Calculated properties

Bi2SeS2 (Pnma, orthorhombic) by r2SCAN+rVV10 => density 7.14 g/cm3, E_compound − E_competing phases 4 meV per atom, atomisation energy per atom 3.23 eV per atom
FeHfSi (P-62m, hexagonal) by r²SCAN => density 9.84 g/cm3, E_compound − E_competing phases 16 meV per atom, atomisation energy per atom 5.93 eV per atom, electronic DOS g(EF) 0.36 per eV per atom
Cr2GeO6 (P42/mnm, tetragonal) by r²SCAN => density 5.36 g/cm3, E_compound − E_competing phases 32 meV per atom, atomisation energy per atom 5.13 eV per atom, electronic DOS g(EF) 0.13 per eV per atom
Mg4CaO5 (C2/m, monoclinic) by r²SCAN => density 3.53 g/cm3, E_compound − E_competing phases 72 meV per atom, atomisation energy per atom 5.26 eV per atom